[r²SCAN] monoclinic Zn-Ga compound Zn7Ga5 (C2/m, no. 12): occupation n_3d per Zn atom = 10, centroid of the occupied Zn 3d PDOS (EF = 0) = -7.90 eV, occupation n_4s per Ga atom = 1.5, centroid of the occupied Ga 4s PDOS (EF = 0) = -6.23 eV, occupation n_4p per Ga atom = 2.7, centroid of the occupied Ga 4p PDOS (EF = 0) = -4.18 eV